When a regular Si-O bond near the interface of amorphous SiO2 on β-Ga2O3(-201) (1.7 Å into the amorphous SiO2 from interface 1, total charge 0, reaction: Si-O + HF → Si-F + H-O) is calculated with HISS (remark: one path at one site in one model; the bonds that change differ from those named; an end point may not be fully relaxed; the reactants have a lower arrangement; not checked against measurements), the EIS relative to neutral site + HF(g) is 0.04 eV.
We ran RPBE on a normally bonded Si-Si pair near the interface between SiO2 and the (001) face of Si0.75Ge0.25 constrained to the Si in-plane lattice parameter (1.5 Å into the Si0.75Ge0.25 from interface 1, total charge 0, reaction: Si-Si + HF → Si-F + H-Si) (remark: one path at one site in one model; not checked against measurements) and found that its EIS relative to neutral site + HF(g) is 1.91 eV, its ETS relative to neutral site + HF(g) is 1.98 eV and its EFS − E(site⁰) − E(HF, gas) is 0.34 eV.
We ran hybrid DFT (HSE06) on a regular As-As bond near the interface of Al2O3 on As-terminated GaAs(001) (1.0 Å into the GaAs from interface 1, the upper As-terminated (001) face of GaAs against Al2O3, total charge 0, reaction: among the atoms of As-As + HF, a step that breaks As-H and forms As-H) (remark: one path at one site in one model; not checked against measurements) and found that its EIS relative to neutral site + HF(g) is -1.84 eV and its EFS − E(site⁰) − E(HF, gas) is -1.29 eV.
We ran HISS on an unbroken Si-O bond near the SiO2-on-Si(001) interface (0.7 Å into the amorphous SiO2 from interface 1, total charge 0, reaction: among the atoms of Si-O + HF, a step that breaks F-H and forms Si-F and O-H) (remark: one path at one site in one model; the reactants have a lower arrangement; not checked against measurements) and found that its EIS relative to neutral site + HF(g) is 0.12 eV.
When regular In–O bond, near-interface, Al2O3 on In0.5Ga0.5As(001) with cation termination (0.5 Å into the amorphous Al2O3 from interface 1, the upper cation-terminated (001) face of In0.5Ga0.5As against Al2O3, total charge 0, reaction: among the atoms of In-O + HF, a step that breaks In-O and F-H and forms O-H) is calculated with r²SCAN+rVV10 (remark: one path at one site in one model; not checked against measurements), the EIS relative to neutral site + HF(g) is 0.29 eV and the EFS − E(site⁰) − E(HF, gas) is -0.78 eV.